Q: What does r2SCAN+U give for rhombohedral MnCaO2 (space group No. 166)?
A: The formation energy per atom is -2.61 eV per atom.

Task: estimate the DFT-r2SCAN result for tetragonal Sn4CuRh (space group No. 141).
Answer: formation energy per atom -0.17 eV per atom

Q: What does DFT-r2SCAN give for tetragonal AgPd6V (space group No. 123)?
A: The formation energy per atom is -0.18 eV per atom.

Q: What does r2SCAN+rVV10 give for tetragonal Hg2K2RbBr7 (space group No. 139)?
A: The formation energy per atom is -1.23 eV per atom.

Task: estimate the DFT-r2SCAN result for Ti2NbTe (space group P4/mmm).
Answer: formation energy per atom -0.38 eV per atom

Q: What does r2SCAN+U give for monoclinic FeLi2P2O7 (space group No. 4)?
A: The formation energy per atom is -2.43 eV per atom.

Q: What does DFT-r2SCAN give for monoclinic Sn2Au3Si (space group No. 15)?
A: The formation energy per atom is -0.01 eV per atom.

Task: estimate the r2SCAN+rVV10 result for monoclinic YPm2Tl3Se6 (space group No. 12).
Answer: formation energy per atom -1.60 eV per atom